Computed values

[DFT-PBEsol] Zr3CoGe2 (space group Pnma, #62), (0 0 1)-oriented surface, 15.6 Å thick layer: mean density of states in a window of roughly ±0.2 eV centred on EF = 0.811 states/eV per atom
[HSE12s] Nb4AlC3 MAX phase: mean density of states in a window of roughly ±0.4 eV centred on EF = 0.260 states/eV per atom
[DFT-HSE06] La2Cr2C3 (space group C2/m, #12), neutral hydrogen at an interstitial site (H_i), 28-atom simulation cell: mean density of states in a window of roughly ±0.4 eV centred on EF = 0.447 states/eV per atom
[DFT-r2SCAN] Nb2CoIrPb2 (space group P-4m2): electron effective mass m* = 1.39 m_e
[DFT-r2SCAN] TiMoC (space group I41md, #109), vanadium replacing molybdenum, 1 out of 10: mean density of states in a window of roughly ±0.4 eV centred on EF = 0.600 states/eV per atom
[HSEsol] Y2HfN3 (space group P-3m1): mean density of states in a window of roughly ±0.4 eV centred on EF = 0.159 states/eV per atom
[DD-RSH-CAM] hexagonal zinc sulphide, sodium replacing zinc (Na_Zn), 1 out of 18: calculated widest DOS gap near the Fermi level EF = 3.335 eV, total magnetization of the cell = 1 μ_B, largest local spin magnetic moment μ_spin = 0.080 μ_B; vs expt.: undoped ZnS (2H, P63mc): band gap 3.91 eV (2 K, gap at Gamma)
[DFT-PBEsol] SrAs2SeS3 (space group P1, #1): aggregate shear-wave velocity VS = 1.396 km s⁻¹, Debye temperature derived from elastic moduli = 156.8 K